Calculated properties

formula & case & theory & result \\
\hline
p(2×2)-reconstructed clean Si(100) with buckled dimers & recoil ejection of Si from the surface, kick 50° from the outward normal at a random open azimuth to the Si atom, which has 3 Si-Si bonds to the surface and is outermost, 1.18 nm² cell at 0 K, one trajectory after a recoil of 14.27 eV & r2SCAN molecular dynamics & kinetic energy of the Si along the normal (at 100.7 fs) 0.21 eV \\
bare Si0.5Ge0.5(100), with buckled dimers (p(2×2)) & recoil ejection of Si from the surface, kick along the outward normal to the Si atom, which has 2 Si-Ge and 1 Si-Si bonds to the surface and lies 0.90 Å below the highest atom, 1.22 nm² cell at 0 K, one trajectory after a recoil of 6.718 eV & r2SCAN molecular dynamics & kinetic energy of the Si along the normal (at 8.03 fs) 6.03 eV; kinetic energy of the Si along the normal (at 16.8 fs) 4.88 eV; kinetic energy of the Si along the normal (at 24.73 fs) 4.20 eV; kinetic energy of the Si along the normal (at 35.13 fs) 3.14 eV; kinetic energy of the Si along the normal (at 47.83 fs) 1.82 eV; kinetic energy of the Si along the normal (at 65.32 fs) 0.93 eV \\
bare α-quartz SiO2(0001), closed by siloxane bridges & recoil ejection of Si from the surface, Si sitting 0.63 Å below the top atom, 4-fold coordinated to substrate O, one run after a 26.31 eV kick straight out along the normal, lateral cell area 1.44 nm², 0 K & r2SCAN molecular dynamics & kinetic energy of the Si along the normal (at 4.09 fs) 23.31 eV; kinetic energy of the Si along the normal (at 8.5 fs) 20.41 eV; kinetic energy of the Si along the normal (at 12.36 fs) 18.29 eV; kinetic energy of the Si along the normal (at 17.46 fs) 13.69 eV; kinetic energy of the Si along the normal (at 23.36 fs) 10.01 eV; kinetic energy of the Si along the normal (at 29.18 fs) 6.94 eV \\